Task: estimate the r2SCAN meta-GGA result for an O atom (bonded to 1 In and 2 Ga at 1.83 to 2.17 Å) in non-crystalline InGaZnO₄ (defect-free, quenched sample 7) (remark: such values missed their lab check; a learned potential made the glass).
Answer: quadrupole coupling C_Q of ¹⁷O 4.76 MHz and field-gradient asymmetry η 0.47